Simulation summary

According to r2SCAN+rVV10, Fe₄N(110) on top of CdTe(110) has a d_min (film–substrate) of 2.58 angstrom and a dipole-induced potential shift at the interface of -0.333 eV.
According to r2SCAN+rVV10, Fm-3m Al(111) on P63/mmc LaSeF(0001) has a d_min (film–substrate) of 2.58 angstrom and a dipole-induced potential shift at the interface of -0.526 eV.
According to a dielectric-dependent hybrid + spin-orbit coupling, the CaZrO₃/Ca₀.₅Pb₀.₅SnO₃ interface, coherently strained to (001)-oriented Ca₀.₅Pb₀.₅SnO₃ has a valence band offset (CaZrO₃ relative to Ca₀.₅Pb₀.₅SnO₃) of -1.15 eV, a calculated band gap of CaZrO₃ of 6.15 eV and a calculated band gap of Ca₀.₅Pb₀.₅SnO₃ of 3.34 eV.
According to r2SCAN+rVV10, TbN(100) on top of rhombohedral Al₂O₃(011̄2) has a work per unit area to separate the interface into two free surfaces of 3.04 J/m^2, a d_min (film–substrate) of 2.05 angstrom and a dipole-induced potential shift at the interface of -1.46 eV.
According to r2SCAN+rVV10, HfH₂(112) on top of Sc₂O₃(100) has a d_min (film–substrate) of 1.94 angstrom and a dipole-induced potential shift at the interface of 1.99 eV.
According to r2SCAN+rVV10 with HSE06 band edges, Cmc21 SrBi2Ta2O9(100) on Fd-3m Si(110), fit 3 has a valence band offset (SrBi₂Ta₂O₉ relative to Si) of -2.88 eV and a conduction band offset (SrBi₂Ta₂O₉ relative to Si) of -0.260 eV.
According to r2SCAN, the (116) facet of PrNi₂Ge₂ (space group I4/mmm) (spin polarization neglected) has an electron work function of 3.82 eV.
According to r2SCAN+rVV10 with HSE06 band edges, the SrZn₂P₂(101̄1)/AgAlS₂(110) heterojunction has a valence band offset (SrZn₂P₂ relative to AgAlS₂) of 1.77 eV and a conduction band offset (SrZn₂P₂ relative to AgAlS₂) of 0.0231 eV.
At the r2SCAN+rVV10 with HSE06 band edges level, the AlP(110)/LiH(100) heterojunction, lattice match 2 shows a valence band offset (AlP relative to LiH) of 0.651 eV and a conduction band offset (AlP relative to LiH) of -1.05 eV.
According to r2SCAN+rVV10, LaAsTe(100) on top of ThCu₂P₂(0001) has a work per unit area to separate the interface into two free surfaces of 0.869 J/m^2, a d_min (film–substrate) of 2.77 angstrom and a dipole-induced potential shift at the interface of -1.98 eV.
At the r2SCAN+rVV10 with HSE06 band edges level, the CsCuO(100)/SrO(100) heterojunction shows a valence band offset (CsCuO relative to SrO) of 0.927 eV and a conduction band offset (CsCuO relative to SrO) of -1.66 eV.
According to r2SCAN+rVV10, Ta₄N₅(001) on top of TiC(100) has a work per unit area to separate the interface into two free surfaces of 4.29 J/m^2, a d_min (film–substrate) of 2.10 angstrom and a work function of Ta₄N₅ minus that of TiC of -1.79 eV.